With r²SCAN+rVV10, we obtain for Al-substituted anatase TiO2 with 2 Al on the Ti sublattice and 1 vacancy on the O sublattice per 8 f.u. (lowest arrangement found, (101) film at +2% biaxial strain, space group P-1) (remark: not checked against measurements; for one orientation of the dopants) an average Al bond length of 1.823 Å, a minimum first-shell bond length R_min of Al of 1.776 Å, an effective number of neighbours coordinating aluminum of 4.7, a max. Al displacement from ideal site of 0.31 Å, an average Ti bond length of 1.935 Å and a minimum first-shell bond length R_min of Ti of 1.787 Å. With r²SCAN+rVV10, we obtain for rutile TiO2 with 2 Ti replaced by Al and 1 oxygen vacancy in a supercell of 16 formula units (lowest-energy configuration found, (100) film under -2% biaxial strain, space group Cm) (remark: not checked against measurements; the rutile cell can't hold a distortion that may lower it) an average Al bond length of 1.888 Å, a minimum first-shell bond length R_min of Al of 1.843 Å, an effective number of neighbours coordinating aluminum of 5.9, a max. Al displacement from ideal site of 0.08 Å, an average Ti bond length of 1.925 Å and a minimum first-shell bond length R_min of Ti of 1.742 Å. Calculations on the (31-40)-plane 180° domain wall of wz-AlN (IDB*-type boundary kinked every 3½ cells, advancing by displacement of its kinks, biaxially strained by +5% in the plane normal to the polar axis) with r²SCAN+rVV10 yield a l_av(Al), domain interior of 1.936 Å, a l_av(Al), domain wall of 1.935 Å and a mean bond length l_av of Al at the top of the barrier to domain-wall motion of 1.940 Å.